optB88-vdW//rev-vdW-DF2 run on reaction Mo(N(CH3)2)* + H* → Mo* + HN(CH3)2* on Mo/Si-terminated tetragonal MoSi2(110) (remark: this method puts whole depositions too far uphill) finished: energy change of the surface reaction, each species adsorbed on its own = 0.30 eV
DD-r2SCAN run on diamond cubic Si, Se on a lattice site neighboring Zn on a lattice site, M_tot = 1 μ_B at q = +1, M_tot = 0 μ_B at q = 0 finished: configuration coordinate displacement ΔQ for the +1/0 transition = 1.15 amu^½ Å, maximum atomic displacement between charge states +1 and 0 = 0.07 Å